{"formula": "lead germanide (PbGe7)", "sg": "P-43m", "case": "(110) face", "xc": "LDA", "workfunction [eV]": 4.61}
{"formula": "Pd-Cu compound Pd2Cu3", "sg": "P4/mmm", "case": "(110) face", "xc": "r2SCAN", "workfunction [eV]": 4.93}
{"formula": "silver indium oxide (AgIn5O8)", "sg": "F-43m", "case": "(100) face", "xc": "r2SCAN+rVV10", "workfunction [eV]": 4.69}
{"formula": "scandium indium carbide (Sc4In2C)", "sg": "I4/mmm", "case": "(001) face", "xc": "r2SCAN", "workfunction [eV]": 3.19}
{"formula": "Pa-Os compound PaOs", "sg": "Pm-3m", "case": "(211) face", "xc": "r2SCAN", "workfunction [eV]": 3.25}
{"formula": "La2SbO2", "sg": "I4/mmm", "case": "(100) surface", "xc": "r2SCAN", "workfunction [eV]": 2.20}
{"formula": "AgSn2Se3", "sg": "Immm", "case": "(110) surface", "xc": "r2SCAN+rVV10", "workfunction [eV]": 4.55}
{"formula": "manganese iron germanide (MnFeGe)", "sg": "P-3m1", "case": "(01-12) face", "xc": "r2SCAN", "workfunction [eV]": 4.37}
{"formula": "hafnium molybdenum germanide (HfMoGe)", "sg": "Pnma", "case": "(210) face", "xc": "r2SCAN", "workfunction [eV]": 4.40}
{"formula": "L12 Pd3Au(110) slab", "xc": "RPBE", "workfunction [eV]": 4.79}
{"formula": "AsTe(211) slab", "sg": "Fm-3m", "xc": "r2SCAN", "workfunction [eV]": 4.42}
{"formula": "Ta-V-Os compound Ta2VOs", "sg": "Fm-3m", "case": "(110) face", "xc": "r2SCAN", "workfunction [eV]": 4.69}
{"formula": "Nb5Ge3C(10-12) slab", "sg": "P63/mcm", "xc": "r2SCAN", "workfunction [eV]": 3.95}
{"formula": "rhombohedral Sb", "sg": "R-3m", "case": "(0001) surface", "xc": "r2SCAN+rVV10", "workfunction [eV]": 4.29, "lab value": "Sb (R-3m): work function = 4.55 eV (polycrystal, preferred literature value)"}
{"formula": "Ba2MnZn2As2O2(103) slab", "sg": "I4/mmm", "xc": "r2SCAN", "workfunction [eV]": 2.00}
{"formula": "YCu2", "sg": "Imma", "case": "(112) surface", "xc": "r2SCAN", "workfunction [eV]": 3.55}
{"formula": "Mn-Ni compound Mn2Ni", "sg": "I4/mmm", "case": "(001) face", "xc": "r2SCAN", "workfunction [eV]": 3.55}
{"formula": "YPd3Ga2", "sg": "P63/mmc", "case": "(10-12) surface", "xc": "r2SCAN", "workfunction [eV]": 3.70}
{"formula": "Sc-Cu-In compound Sc12Cu5In", "sg": "Immm", "case": "(011) face", "xc": "r2SCAN", "workfunction [eV]": 3.80}
{"formula": "Tm-Mg-Al compound Tm3Mg2Al", "sg": "P-3m1", "case": "(10-10) face", "xc": "r2SCAN", "workfunction [eV]": 3.47}
{"formula": "HfRhGa", "sg": "Pnma", "case": "(110) surface", "xc": "r2SCAN", "workfunction [eV]": 4.12}
{"formula": "barium bismuth phosphide (Ba6BiP3)", "sg": "P21/m", "case": "(10-3) face", "xc": "r2SCAN", "workfunction [eV]": 2.02}
{"formula": "thorium germanide (ThGe2)", "sg": "Cmmm", "case": "(131) face", "xc": "PBEsol", "workfunction [eV]": 3.72}
{"formula": "Rh-Cu compound RhCu2", "sg": "P-3m1", "case": "(01-11) face", "xc": "r2SCAN", "workfunction [eV]": 4.92}